Simulation summary

- a-InGaZnO$_4$ (cooling rate 270 K/ps), O atom (bonded to 2 Ga and 1 Zn; 3.29 Å from the defect) at an O vacancy (charge 0; the missing O was bonded to 1 In and 3 Zn; nearest metals In at 1.4 Å, Zn at 1.7 Å, Zn at 2.1 Å, Zn at 2.4 Å and Ga at 3.7 Å): DFT-r2SCAN (remark: such values missed their lab check; a learned potential made the glass) C_Q(¹⁷O) 5.13 MHz, EFG asymmetry parameter η 0.03